crystal; space group; system; method; mean atomic volume [Å^3/atom]
CsMgAgS2; Cmme; -; SevenNet-0 (machine-learned potential); 28.6
Li3Zn; P-6m2; -; HSE12s; 17.6
Zr3NiO; Cmcm; under biaxial strain of -1% in the (001) plane; DFT-PBEsol; 15.4
Zn2LaPtGa; I4mm; -; PET-MAD-S 1.6 (machine-learned potential); 19.4
Ba3SnS4; Pmm2; at 6 GPa; DFT (LDA); 25.4
Nb5Fe; Cmmm; -; DFT-r2SCAN; 16.6
CuF3; C2/m; under biaxial strain of -0.8% in the (001) plane; PET-OMat-S+D3(BJ) (machine-learned potential); 12.4
WTiC2; P31m; -; rev-vdW-DF2; 11.2
anti-CdI2-type Ti2O; -; -; SevenNet-0 (machine-learned potential); 12.3
CuSn2; Fm-3m; -; rSCAN; 22.2
Ta4Mo; R-3m; -; EAM (force field); 17.5
NiCu4; I4/m; under biaxial strain of -2.4% in the (001) plane; DFT-PBEsol; 10.9
AuAg; P-6m2; -; PET-OMAD-S (machine-learned potential); 20.7
MgCdSi2Sb4; I-4; -; PET-OMat-S (machine-learned potential); 31.1
Ba3MgO4; R-3c; -; DFT-PBEsol; 18.3
LiCu2PSe4; I-42m; -; PET-MAD-S 1.6+D3(BJ) (machine-learned potential); 20.8